Computed values

We ran LAK on r2SCAN geometries on the O atom (of those within 4 Å) whose 1s level changes most at an O vacancy holding one H (charge +1) in a-InGaZnO (In:Ga:Zn = 1:3:6) (remark: such values missed their lab check; a learned potential made the glass; some sites include a lasting rearrangement of the glass) and found that its mean absolute nuclear quadrupole coupling constant C_Q of oxygen-17 across 24 sites is 3.59 MHz, its smallest absolute ¹⁷O NQCC (C_Q) of 24 oxygen sites is 1.73 MHz, its max abs(C_Q) of ¹⁷O over 24 sites is 5.47 MHz, its 1σ variation over 24 sites in the unsigned ¹⁷O NMR quadrupolar coupling C_Q is 1.22 MHz, its average magnitude of C_Q = e²qQ/h for ¹⁷O over the 4 sites with a bonding environment of 2 Ga and 1 Zn is 4.56 MHz and its average magnitude of C_Q = e²qQ/h for ¹⁷O over the 5 sites with a bonding environment of 1 Ga and 2 Zn is 4.61 MHz. We ran HSE06 on r2SCAN geometries on the O atom (of those within 4 Å) whose 1s level changes most at an O vacancy (charge +2) in amorphous In-Ga-Zn oxide (In:Ga:Zn = 10:1:1) (remark: such values missed their lab check; a learned potential made the glass; some sites aren't minima in HSE06; some sites include a lasting rearrangement of the glass) and found that its average magnitude of C_Q = e²qQ/h for ¹⁷O over the 8 sites with a bonding environment of 3 In and 1 Zn is 2.63 MHz and its mean magnitude of the nuclear quadrupole coupling constant C_Q of ¹⁷O over the 10 sites bonded to 4 In is 2.48 MHz.